Computed values

LDA on r2SCAN+rVV10 geometries run on shorted metal-ferroelectric-metal structure of Pca2_1 Hf₀.₅Zr₀.₅O₂(001) with W(110) as top and bottom electrodes, 8 cation planes thick, ordered alloy, bcc W strained to fit the film, abrupt single-domain model, polarization counted from cubic fluorite, with Ti in place of the metal of the electrode's first plane at its top interface, at the top electrode (remark: the same calculation in r2SCAN+rVV10 missed its lab check; a band edge is near the Fermi level in r2SCAN+rVV10, so carriers may spill into the film; electrons in the film probably pin an interface's barrier; includes any change in the interface's bonding) finished: change in electron Schottky barrier height on polarization reversal (P away from minus toward the electrode) = 0.67 eV
HSE06 run on beta-gallium(III) oxide in C2/m, no. 12, pair made of a Ti dopant on a Ga site and a Be dopant on a Ga site (TiGa–BeGa), lowest-energy configuration for each charge state (remark: the supercell may bias an open shell's anisotropy; not checked against measurements) finished: change in defect formation energy at -1.5% volumetric strain under hydrostatic deformation, charge state -1, Fermi level at the VBM = -69 meV, change in defect formation energy at +1.5% volumetric strain under hydrostatic deformation, charge state -1, Fermi level at the VBM = 63 meV, ΔE_form (-2% biaxial strain, (001) plane, q = -1, E_F at VBM) = -104 meV, ΔE_form (+2% biaxial strain, (001) plane, q = -1, E_F at VBM) = -19 meV, ΔE^f (q = -1, E_F = E_v, σ ∥ [100], ε = -1%) = -6 meV, ΔE^f (q = -1, E_F = E_v, σ ∥ [100], ε = +1%) = 4 meV
a mean-field microkinetic model on r2SCAN+rVV10//rev-vdW-DF2 (worse than guessing on published processes) run on thermal ALD of ZrAl₃ on Al-terminated D0₂₃-ZrAl₃(110) from ZrCl₄, then Al(CH₃)₂Cl, then H₂, doses: 10 Pa for 2 s then 100 Pa for 10 s then 100 Pa for 10 s, with 5 s purges (remark: this model missed its lab check; saturation is unsure, as dense layers rebuild the surface; no growth of ZrAl3, with solid ZrC favoured; that may be false, as this functional puts deposition too far uphill) finished: net Al atom uptake per ALD cycle at 100 °C = 0.00 atoms/nm², net Zr atom uptake per ALD cycle at 100 °C = 0.00 atoms/nm²
RPBE on r2SCAN geometries run on RuSi (ruthenium monosilicide) in Pm3̄m, no. 221, K impurity, rich limits from the elemental reference phases or the onset of spontaneous vacancy formation, neglecting secondary compound phases (remark: the same calculation in r2SCAN missed its lab check; may not be converged with the cell's size; this route is in doubt) finished: equilibrium E_a for Ru-vacancy-assisted diffusion from the ground-state site, Ru-rich = 6.02 eV, Q (V_Si mechanism, equilibrium, Ru-rich, from the most stable site) = 1.80 eV, Q (V_Ru mechanism, equilibrium, Si-rich, from the most stable site) = 4.61 eV, equilibrium E_a for Si-vacancy-assisted diffusion from the ground-state site, Si-rich = 2.27 eV
r2SCAN on HSE06 geometries run on ordered Hf₀.₅Zr₀.₅O₂ in Pc, no. 7, pair made of an Y dopant on a Hf site and a Sc dopant on a Hf site (YHf–ScHf), polar orthorhombic phase, Hf and Zr in alternate (001) planes, charge -1, spin 1/2, about C1 symmetry, nucleus: Zr with 7 O at 2.04 to 2.24 Å, 2.14 Å from the atom with the most spin (remark: this charge is never the stable one; the isotropic part lacks core polarization; in a test radical the isotropic part was over 25% off the all-electron value) finished: ⁹¹Zr dipolar hyperfine term T (A∥ = a_iso + 2T) = 0.36 MHz
r2SCAN ΔSCF run on InGaZnO₄ (amorphous, quench rate = 3 K/ps), metal with a share of the trapped electrons at an O vacancy holding one H (charge -1; with two electrons trapped on metals) (remark: not checked against measurements; a learned potential made the glass; without the cell's charged background, about 0.2 eV higher per unit of positive charge; some sites may ionize in a larger cell; some sites include a lasting rearrangement of the glass; most sites are probably less stable than at charge +1) finished: mean In 3d core-level binding-energy shift over the 6 sites bonded to 3 O (relative to the In mean in the defect-free film) = -0.28 eV, mean In 3d core-level binding-energy shift over the 6 sites bonded to 4 O (relative to the In mean in the defect-free film) = -0.42 eV, mean In 3d core-level binding-energy shift over the 6 sites bonded to 5 O (relative to the In mean in the defect-free film) = -0.41 eV
r2SCAN on r2SCAN+rVV10 geometries run on hydroxylated α-cristobalite SiO₂(101) (single silanols, 4.9 OH/nm²), Cl atom (in Cl3HMoO2; bonded to Mo; accepting 2 H bonds from O; one of 2 alike) of the adsorbed product of the step O-MoCl4* + H2O2 → O-MoCl3(OOH)* + HCl (earlier: MoCl5 binds at O-H and loses Cl as HCl), θ = 0.61 nm⁻² (remark: the product may have lower forms) finished: atoms-in-molecules (AIM) charge on Cl in the ground state = -0.59 e, final-state Bader charge of Cl, including the core-hole charge = 0.06 e, extra electrons in the adsorbate's Bader volumes with the core hole relative to the ground state (overestimate of charge transfer) = 0.17, difference between the highest and lowest initial-state Cl 2p3/2 shifts of like atoms = 0.06 eV
HISS run on hexagonal lanthana, Ge dopant on a La site (GeLa), N↑ − N↓ equivalent to 0 μB at q = -1 and 1 μB at q = -2 (remark: one charge is never the lowest (negative U); from an extrapolated curve; such values missed their lab check) finished: ΔE_rel at q = -2, initial geometry q = -1 = 2.11 eV
RPBE//rev-vdW-DF2 run on Ru(acac)2(CO)2 adsorbed on Al-terminated RuAl(100) precovered with 4.3 C2H5 per nm², 1.61 nm² cell, acac: acetylacetonate (remark: the same calculation in rev-vdW-DF2 missed its lab check on clean surfaces) finished: E_ads (negative if bound) = 2.83 eV
RPBE//rev-vdW-DF2 run on Ir(acac)3* ⟶ Ir(CH₃C(O)CC(CH₃)O)(acac)2* + H* over Ir(211) at a precoverage of 5.5 CH₃ nm⁻², 1.82 nm² cell, acac: acetylacetonate (remark: any barrier to entering the layer is left out) finished: E_TS − E(gas-phase reactant) = 4.00 eV
HSE06 run on MgO (magnesium oxide) in Fm3̄m, no. 225, Li dopant on a Mg site (LiMg), charge +1, spin 1, about Cs symmetry, nucleus: O with 6 Mg at 2.08 to 2.14 Å, 2.96 Å from the atom with the most spin, mean of 2 alike (remark: HSE06, which gave the structure, may spread the hole too far) finished: l = 1 component of the spin population in the atom's PAW sphere = 0.030 electrons
r2SCAN + transition-state theory with a kT/h prefactor run on SiO2 on Si(001) (model 3), Si dangling bond (backed by three Si, a centre of the Pb family) near the interface, 0.9 Å into the Si from interface 1, total charge 0, reaction: Si-H + H′2 → Si-H′ + HH′ (remark: one path at one site in one model; the same calculation in HSE06 missed its lab check) finished: order of magnitude, log10(k/s⁻¹), of the forward rate with zero-point vibrational energy correction at 125 °C = -19.1, order of magnitude, log10(k/s⁻¹), of the forward rate with zero-point vibrational energy correction at 400 °C = -5.8, base-10 logarithm of the reverse rate constant (s⁻¹) including zero-point energy at 125 °C = -17.3, base-10 logarithm of the reverse rate constant (s⁻¹) including zero-point energy at 400 °C = -4.7
ωB97M-V//ωB97X-D3(BJ) run on gas-phase ligand metathesis Rh(hfac)(CO)₂ + AlCl₃ → RhCl(CO)₂ + Al(hfac)Cl₂, hfac: hexafluoroacetylacetonate finished: Eckart tunneling coefficient of the highest-lying transition state at 100 °C = 1, Eckart tunneling coefficient of the highest-lying transition state at 200 °C = 1, Eckart tunneling coefficient of the highest-lying transition state at 300 °C = 1, Eckart tunneling coefficient of the highest-lying transition state at 400 °C = 1
LC-ωPBE-D3(BJ)/SMD//B3LYP-D4 run on aqueous cleavage of the In-O bond of In(OH)2(H2O)-OSn(OH)3 (a cluster model of an oxide of In, Ga, Zn or Sn, such as IGZO or ITO) by water, neat H₂O, hydrolytic route, 3 added explicit H₂O (remark: this method missed its lab check; the change with temperature is unreliable; the metal has fewer neighbors than in many solids, so may react far more easily than its film; the metal may hold too few waters; ωB97M-V's barriers on metals are below measured ones; forms with a further bridge, which can be much lower, were left out) finished: base-10 logarithm of the per-bond Eyring rate (s⁻¹) in neat water at 80 °C = 5.8, base-10 logarithm of the per-bond Eyring rate (s⁻¹) in neat water at 160 °C = 7.0
r2SCAN+rVV10 run on bare Rh(111), surface Rh atom (bonded to 9 Rh, and to I of the adsorbate; level with the adsorbate-free surface's top heavy atom; one of 7 alike) beside reacted TiI4 (split into I3Ti (on Rh) and I (on Rh)), coverage 1.01 per nm² (remark: other products may be lower) finished: shortest Rh–Rh bond length = 2.64 Å, upper end of the Rh–Rh bond-length range = 2.73 Å, Rh(surface)-I(adsorbate) bond distance = 2.67 Å
HSE06 on r2SCAN geometries run on amorphous In-Ga-Zn oxide (In:Ga:Zn = 5:1:6), In atom (with a share of the trapped electrons; neighbours O at 2.13, 2.27, 2.27, 2.28 and 2.37 Å; nearest metal Zn at 2.94 Å; 2.2 Å from the defect) at an O vacancy (charge 0; the missing O was bonded to 3 In; nearest metals In at 1.5 Å, In at 2.2 Å, In at 2.6 Å, In at 3.5 Å and Zn at 3.5 Å) (remark: such values missed their lab check, which had only other elements; a learned potential made the glass; includes a lasting rearrangement of the glass; the sign means little, as η is near 1) finished: ¹¹⁵In quadrupolar coupling constant C_Q = 239 MHz, asymmetry parameter of the nuclear quadrupole interaction = 0.98
r2SCAN with a full core hole run on amorphous InZnO_x (In/Zn = 2/1), O atom (neighbours Zn at 1.91 Å (which has 4 O), Zn at 1.94 Å (4 O), In at 2.13 Å (6 O)), no defects, quench no. 3, restructured to lower energy, spectral broadening 1 eV, energy calibration based on the experimental peak position of ZnO (remark: such values missed their lab check; a learned potential made the glass) finished: O K-edge absorption threshold (taken at a cross-section of 0.25 Mb) = 531.82 eV, center of gravity of the O K-edge absorption from 528 to 548 eV = 538.29 eV, O K-edge XAS peak position (1st of 2 peaks) = 536.6 eV, E_peak (O K-edge XAS, 2nd of 2 peaks) = 539.2 eV
B3LYP-D4/C-PCM run on cleavage of the Si–N bond of the silicon nitride cluster model SiF₃-NHSi(OH)₃ by H₃PO₄ in aqueous solution, 3 additional explicit water molecules, 1 M etchant, associative mechanism (remark: this method missed its lab check; another path, with a much lower barrier, may be taken instead; ωB97M-V's Si-N barriers are far below those from measured etch rates) finished: increase in Gibbs energy at 25 °C across the pair of points setting the barrier in ωB97M-V = 31.3 kJ mol⁻¹
RPBE ΔSCF on r2SCAN+rVV10 geometries run on adsorbate-free Pt(111), N atom (in C6H18N3Si; bonded to 2 C and Si) of reacted SiH(NMe2)3 (split into C6H18N3Si (on Pt) and H (on Pt)), θ = 0.94 nm⁻² (remark: not checked against measurements; other products may be lower; the hole is probably overscreened in this small cell) finished: work-function-corrected N 1s BE shift (adsorbate-free surface Φ added) relative to N coordinated to 2 C and one Si in tris(dimethylamino)silane (TDMAS) vapor = 0.27 eV
r2SCAN+rVV10 run on amorphous Si₃N₄ surface terminated with 4.3 NH₂ and 4.3 NH groups per nm², band of the Si-N stretch of NH2 bonded to Si (the lower in wavenumber of 2 such; 2 modes per cell) at the reacting site after the step N-H* + SiMe3(NMe2) → N-SiMe3* + HNMe2, 1.2 nm² surface cell (remark: such values missed their lab check in r2SCAN+rVV10; one small patch, and a learned potential made the glass; the product may have lower forms) finished: intensity-weighted average harmonic wavenumber = 805 1/cm, harmonic wavenumber ν̃ of the deuterated analogue (D instead of H) = 767 1/cm
r2SCAN ΔSCF on r2SCAN+rVV10 geometries run on adsorbate-free Ta(110), surface Ta atom (bonded to H and 10 Ta, and to C of the adsorbate; level with the adsorbate-free surface's top heavy atom; one of 2 alike) beside intact adsorbed aniline, θ = 0.81 nm⁻² (remark: its lab check passed, but had no case like this) finished: binding energy of the Ta 4f7/2 photoemission line (zero at the Fermi level, calibrated using one measured line) = 22.01 eV, ΔBE(Ta 4f7/2) vs. the substrate peak = 0.44 eV, initial-state contribution to the substrate-referenced tantalum 4f7/2 binding-energy shift = 0.56 eV, core-hole screening contribution to the Ta 4f7/2 BE shift relative to the substrate signal = -0.12 eV
r2SCAN+rVV10 run on initially bare rutile GeO2(110), after replacing 2.8 O per nm² by S, reaction O(surface) + 1/2 S2(g) → S(surface) + 1/2 O2(g), 1.07 nm² supercell (remark: not checked against measurements; sensitive to the slab's thickness) finished: ΔE_r averaged over coverage from 0 to this value = 1.80 eV
PBEsol at r2SCAN's lattice run on zircon (ZrSiO₄), pair made of the H interstitial and an O vacancy (Hᵢ–V_O), charge state +1, Cs symmetry (remark: the H fills the vacancy) finished: hydrogen–silicon bond distance in the defect center = 1.544 Å
r2SCAN+rVV10//rev-vdW-DF2 run on the reaction HCOOH* → HCO* + OH* on Ru(10-15) precovered with 1.8 PhEt per nm², 1.69 nm² cell, PhEt: ethylbenzene (remark: the same calculation in rev-vdW-DF2 missed its lab check on clean surfaces' barriers; an adsorbed state may be short-lived) finished: barrier height from the adsorbed reactant to the transition state = 0.28 eV
ωB97M-V/SMD//B3LYP-D4 run on hydrolytic Si–O bond scission by H₃O⁺ in aqueous acid for silicon oxynitride modeled as the Si(NHSiH₃)₂(OH)-OSiH₃ cluster, explicit solvation by 3 further H2O, 1 mol dm⁻³ etchant, associative mechanism as an alternative to the lowest route found (remark: this method missed its lab check; rough, as a constrained structure stands in for a saddle) finished: Δ‡G at 25 °C (greatest increase from the reactants or any preceding local minimum) = 65.8 kJ mol⁻¹
r²SCAN run on Al₃Ru₂ in I4/mmm, no. 139, Os₂Al₃-type, (110)[11̄0] shear, other stress components relaxed finished: τ_true at shear strain γ = 1.4% = 1.54 GPa, τ_true at shear strain γ = 3.5% = 3.86 GPa, τ_true at shear strain γ = 7% = 7.72 GPa, τ_true at shear strain γ = 10.5% = 11.4 GPa, τ_true at shear strain γ = 14% = 14.5 GPa, τ_true at shear strain γ = 17.5% = 16.8 GPa
HSE06 run on silicon-I, pair made of a substitutional Se impurity and a substitutional Au impurity (SeSi–AuSi), N↑ − N↓ equivalent to 2 μB at q = +1 and 1 μB at q = 0 (remark: the spin is unsure; such barriers missed their lab check, and real ones can be far lower) finished: nonradiative electron capture barrier in the Marcus approximation, charge state +1 before capture = 0.34 eV, Marcus activation energy for hole capture by the defect in charge state 0 = 0.18 eV
harmonic transition-state theory on rev-vdW-DF2 run on reaction Ni(CH3C(CH2)CH3)(tmeda)Cl* → Ni(tmeda)Cl* + CH3C(CH2)CH3* on Al-terminated NiAl(100), tmeda: tetramethylethylenediamine (remark: this method missed its lab check on barriers; no saddle, as the path falls straight to the products; a reactant or product has no intact minimum) finished: log10 of the reverse rate coefficient in s⁻¹ per surface site at 300 °C, for unit coverages of the reacting species = -5.6
ωB97X-D3(BJ) run on gaseous Co(acac)(C4H6)⁺, quartet, cation of: (acetylacetonato)(butadiene)cobalt (remark: a ground state's spin is unsure) finished: angle between two Co–O bonds = 99 degrees
HSE06-D3(BJ)//r2SCAN+rVV10 run on clean AlN(10-10), neutral As atom on N's site, 1.23 nm² cell (remark: r2SCAN+rVV10 missed its lab check) finished: surface segregation energy from the 6th atomic layer, negative if favorable = -3.81 eV, E_seg(6→2), negative = favourable = -1.30 eV, segregation energy from the sixth to the fourth atomic layer, negative if favourable = -0.10 eV
r²SCAN run on wurtzite Al0.75Sc0.25N with compensating vacancies on 2.08% of the cation sites and compensating vacancies on 2.08% of the N sites, stress-free, one quasi-random Al35Sc12N47 cell, uniform polarization reversal through the layered hexagonal structure (remark: the same calculation in r2SCAN+rVV10 missed its lab check; real films switch at far lower fields) finished: E_c (intrinsic, max. path slope, forward) = 15.2 MV/cm, intrinsic coercive field from the maximum slope of the switching path, backward = 16.3 MV/cm
HSE06 ΔSCF on r2SCAN+rVV10 geometries run on bare AlN(101̄0) surface, surface Al atom (bonded to 3 N, and to N of the adsorbate; 0.1 Å above the adsorbate-free surface's top heavy atom) beside intact adsorbed SiH3(NMe2), θ = 1.08 nm⁻² (remark: its lab check passed, but had no case like this; at best metastable, as a reacted form is lower) finished: ΔBE(Al 2p3/2) vs. the substrate peak = 0.43 eV